First-principles data

When H3PO4-induced Si–Si bond scission in the silicon model cluster Si(SiH3)(OH)2–SiH3 in the aqueous phase (with 3 extra water molecules treated explicitly, 1 mol L⁻¹ etchant, direct pathway involving no adduct) is calculated with B3LYP-D4/C-PCM (remark: this method missed its lab check), the G(top) − G(bottom) at 25 °C for the two points that set the ωB97M-V barrier is 95.8 kJ mol⁻¹.

When Ga–N bond cleavage in GaCl2(H2O)-NH2 (a cluster model of GaN) by HCl in aqueous solution (via initial addition of the incoming ligand to the metal, 1 M etchant as a preformed complex, 3 added explicit waters) is calculated with B3LYP-D4/C-PCM (remark: this method missed its lab check; the metal has fewer neighbors than in many solids, so may react far more easily than its film; the metal may hold too few waters; ωB97M-V's barriers on metals are below measured ones), the G(top) − G(bottom) at 25 °C for the two points that set the ωB97M-V barrier is 53.7 kJ mol⁻¹.

When Si-Si scission by H2F3⁻(aq) (Si model cluster: Si(SiH3)(OH)2-SiH3) (3 additional explicit water molecules, 1 M etchant, associative mechanism) is calculated with B3LYP-D4/C-PCM (remark: this method missed its lab check), the G(top) − G(bottom) at 25 °C for the two points that set the ωB97M-V barrier is 71.3 kJ mol⁻¹.

When the aqueous cleavage of the Sn-O bond of Sn(OH)3-OGa(OH)2(H2O) (a cluster model of an oxide of In, Ga, Zn or Sn, such as IGZO or ITO) by HF with H3O⁺ (via initial addition of the incoming ligand to the metal, 1 M etchant as a preformed complex, 3 added explicit waters) is calculated with B3LYP-D4/C-PCM (remark: this method missed its lab check; the metal has fewer neighbors than in many solids, so may react far more easily than its film; the metal may hold too few waters; ωB97M-V's barriers on metals are below measured ones; forms with a further bridge, which can be much lower, were left out), the G(top) − G(bottom) at 25 °C for the two points that set the ωB97M-V barrier is 48.6 kJ mol⁻¹.